DFT results

We ran DFT-r2SCAN on Ti3Ni4Si4 (titanium nickel silicide) (Immm, no. 71) and found that its mass density is 5.79 g cm⁻³, its energy of cohesion is 5.46 eV per atom and its DOS at E_F is 0.164 per eV per atom.

When RbAg2Se2 (rubidium silver selenide) (Cm, no. 8) is calculated with DFT-r2SCAN, the volume per atom is 28.4 Å³/atom.